Calculated properties

PBEsol gives FeMnS3 [P2_1/m, monoclinic] a longitudinal sound speed in the polycrystalline material of 5.365 km/s, a transverse elastic wave velocity in the polycrystal of 3.333 km/s and an elastic Debye temperature θ_D of 452.3 K. MACE-MPA-0 (machine-learned potential) gives LaO6OsRb2 [Fm-3m, cubic] a longitudinal sound speed in the polycrystalline material of 5.160 km/s, a transverse elastic wave velocity in the polycrystal of 2.746 km/s and an elastic Debye temperature θ_D of 361.7 K. MACE-MPA-0 (machine-learned potential) predicts that Cu2P [Fm-3m] has a longitudinal sound speed in the polycrystalline material of 5.234 km/s, a transverse elastic wave velocity in the polycrystal of 2.687 km/s and an elastic Debye temperature θ_D of 371.9 K. r2SCAN gives FRb3S [Pm-3m, cubic] a longitudinal sound speed in the polycrystalline material of 3.483 km/s, a transverse elastic wave velocity in the polycrystal of 1.950 km/s and an elastic Debye temperature θ_D of 208.3 K. PET-OMat-S (machine-learned potential) predicts that AlAs2Ga3PSb [P1, triclinic] has a longitudinal sound speed in the polycrystalline material of 4.910 km/s, a transverse elastic wave velocity in the polycrystal of 2.885 km/s and an elastic Debye temperature θ_D of 328.1 K. PBEsol gives magnesium polonide [F-43m, cubic] a longitudinal sound speed in the polycrystalline material of 2.873 km/s, a transverse elastic wave velocity in the polycrystal of 1.339 km/s and an elastic Debye temperature θ_D of 135.3 K. r2SCAN gives SrAgBi [F-43m] a longitudinal sound speed in the polycrystalline material of 3.077 km/s, a transverse elastic wave velocity in the polycrystal of 1.641 km/s and an elastic Debye temperature θ_D of 174.6 K. PBEsol predicts that GdRhSi [Pnma, orthorhombic] has a longitudinal sound speed in the polycrystalline material of 4.793 km/s, a transverse elastic wave velocity in the polycrystal of 2.574 km/s and an elastic Debye temperature θ_D of 328.5 K. PBEsol gives AlInPd4Pt2 [I4/mmm, tetragonal] a longitudinal sound speed in the polycrystalline material of 4.652 km/s, a transverse elastic wave velocity in the polycrystal of 2.195 km/s and an elastic Debye temperature θ_D of 297.8 K. HSE06 predicts that Ca2Sr6NiPd [Amm2] has a longitudinal sound speed in the polycrystalline material of 3.258 km/s, a transverse elastic wave velocity in the polycrystal of 1.941 km/s and an elastic Debye temperature θ_D of 181.9 K. SevenNet-0 (machine-learned potential) predicts that Ga4B2N4AsP [Cm] has a longitudinal sound speed in the polycrystalline material of 5.272 km/s, a transverse elastic wave velocity in the polycrystal of 2.391 km/s and an elastic Debye temperature θ_D of 348.1 K. MACE-MPA-0 (machine-learned potential) predicts that Al2AsIn2Sb3 [C2, monoclinic] has a longitudinal sound speed in the polycrystalline material of 3.974 km/s, a transverse elastic wave velocity in the polycrystal of 2.104 km/s and an elastic Debye temperature θ_D of 222.9 K. r2SCAN gives inverse perovskite OSnSr3 a longitudinal sound speed in the polycrystalline material of 4.559 km/s, a transverse elastic wave velocity in the polycrystal of 2.836 km/s and an elastic Debye temperature θ_D of 308.8 K. PBEsol predicts that MgZn3Se2TeS [Cm] has a longitudinal sound speed in the polycrystalline material of 4.353 km/s, a transverse elastic wave velocity in the polycrystal of 2.227 km/s and an elastic Debye temperature θ_D of 258.1 K. PBEsol gives AgPt3Ta [Cm, monoclinic] a longitudinal sound speed in the polycrystalline material of 4.457 km/s, a transverse elastic wave velocity in the polycrystal of 2.241 km/s and an elastic Debye temperature θ_D of 299.6 K. r2SCAN gives Co5NiPt4 [Cmmm, orthorhombic] a longitudinal sound speed in the polycrystalline material of 4.850 km/s, a transverse elastic wave velocity in the polycrystal of 2.489 km/s and an elastic Debye temperature θ_D of 354.3 K.